When Pb2Bi2Te5 (No. 164) is calculated with r²SCAN+rVV10, the 6s-projected local density of states at the Fermi level per eV per lead atom is 0.008, the 6p-projected local density of states at the Fermi level per eV per lead atom is 0.020, the 6s-projected local density of states at the Fermi level per eV per bismuth atom is 0.001, the 6p-projected local density of states at the Fermi level per eV per bismuth atom is 0.15, the 5s-projected local density of states at the Fermi level per eV per tellurium atom is 0.008 and the 5p-projected local density of states at the Fermi level per eV per tellurium atom is 0.042.
When MgPd4Zn5 (No. 123) is calculated with DFT (r2SCAN), the 4d-projected local density of states at the Fermi level per eV per palladium atom is 0.19 and the 3d-projected local density of states at the Fermi level per eV per zinc atom is 0.006.
When LaAu3Ga7 (R-3c) is calculated with DFT (r2SCAN), the 5d-projected local density of states at the Fermi level per eV per lanthanum atom is 0.31, the 4f-projected local density of states at the Fermi level per eV per lanthanum atom is 0.065, the 5d-projected local density of states at the Fermi level per eV per gold atom is 0.047, the 4s-projected local density of states at the Fermi level per eV per gallium atom is 0.042 and the 4p-projected local density of states at the Fermi level per eV per gallium atom is 0.17.
We ran DFT (r2SCAN) on LaPd3Ge (Cmcm) and found that its 5d-projected local density of states at the Fermi level per eV per lanthanum atom is 0.71, its 4f-projected local density of states at the Fermi level per eV per lanthanum atom is 0.083, its 4d-projected local density of states at the Fermi level per eV per palladium atom is 0.26, its 4s-projected local density of states at the Fermi level per eV per germanium atom is 0.065 and its 4p-projected local density of states at the Fermi level per eV per germanium atom is 0.64.
When VMo15 (No. 65) is calculated with DFT (r2SCAN), the 3d-projected local density of states at the Fermi level per eV per vanadium atom is 0.61 and the 4d-projected local density of states at the Fermi level per eV per molybdenum atom is 0.42.
We ran DFT (r2SCAN) on La3Ni2P2N3 (I4/mmm) and found that its 5d-projected local density of states at the Fermi level per eV per lanthanum atom is 0.36, its 4f-projected local density of states at the Fermi level per eV per lanthanum atom is 0.075, its 3d-projected local density of states at the Fermi level per eV per nickel atom is 0.59, its 3p-projected local density of states at the Fermi level per eV per phosphorus atom is 0.24 and its 2p-projected local density of states at the Fermi level per eV per nitrogen atom is 0.083.
We ran r²SCAN+rVV10 on MgAu4Bi5 (C2/m) and found that its 5d-projected local density of states at the Fermi level per eV per gold atom is 0.059, its 6s-projected local density of states at the Fermi level per eV per bismuth atom is 0.018 and its 6p-projected local density of states at the Fermi level per eV per bismuth atom is 0.44.
We ran DFT (r2SCAN) on Ni21SnB20 (No. 221) and found that its 3d-projected local density of states at the Fermi level per eV per nickel atom is 0.72, its 5s-projected local density of states at the Fermi level per eV per tin atom is 0.35, its 5p-projected local density of states at the Fermi level per eV per tin atom is 0.026 and its 2p-projected local density of states at the Fermi level per eV per boron atom is 0.21.